[PBEsol ΔSCF on r²SCAN+rVV10 geometries] bare Pt(111), surface Pt atom (bonded to 9 Pt, and to Ru of the adsorbate; level with the adsorbate-free surface's top heavy atom) beside the adsorbed product of the step Ru(dmbd)(CO)3 → C9H9O3Ru* + H* (Ru(dmbd)(CO)3 dissociates at a C-H bond of one of the diene's methyls; dmbd = 2,3-dimethylbutadiene), coverage 0.94 per nm² (remark: its lab check passed, but had no case like this; the program warned about the relaxation's electronic state; the product may have lower forms): Pt 4f7/2 core-level binding energy (CLBE, Fermi-level reference, aligned to one measured peak) = 70.88 eV, ΔBE(Pt 4f7/2) vs. the substrate peak = -0.18 eV